{"compound": "TaNbW2Se8", "space_group": "Pmm2, No. 25", "system": "neutral O interstitial defect, calculated in a cell of 24 atoms", "method": "PBE+D3(BJ)", "largest shift of a host atom [Å]": 0.573}
{"compound": "TaMoCo4", "space_group": "F-43m, No. 216", "system": "neutral vacancy on the Co sublattice, calculated in a cell of 24 atoms", "method": "DFT (PBEsol)", "remark": "doubtful", "largest shift of a host atom [Å]": 0.100}
{"compound": "Ga3PAs2", "space_group": "Imm2, No. 44", "system": "neutral P interstitial, calculated in a cell of 30 atoms", "method": "DFT (PBEsol)", "largest shift of a host atom [Å]": 1.352}
{"compound": "TiS3", "space_group": "P2_1/m, No. 11", "system": "neutral vacancy on the S sublattice (site 3 of 3), biaxially strained by -1% in the (001) plane, cell of 32 atoms", "method": "PBE+D3(BJ)", "largest shift of a host atom [Å]": 0.973}
{"compound": "Ni2TlS2", "space_group": "I4/mmm", "system": "neutral B interstitial, 25-atom cell", "method": "DFT (PBEsol)", "largest shift of a host atom [Å]": 0.904}
{"compound": "WMoS2Te2", "space_group": "P-6m2, No. 187", "system": "neutral Cu interstitial defect, calculated in a cell of 24 atoms", "method": "rev-vdW-DF2", "largest shift of a host atom [Å]": 0.111}
{"compound": "rock-salt SrS", "system": "neutral Li interstitial defect, calculated in a cell of 32 atoms", "method": "DFT (PBE)", "largest shift of a host atom [Å]": 0.256}
{"compound": "Ta4Co2N", "space_group": "Fd-3m, No. 227", "system": "neutral H interstitial defect, calculated in a cell of 28 atoms", "method": "DFT (PBE)", "largest shift of a host atom [Å]": 0.085}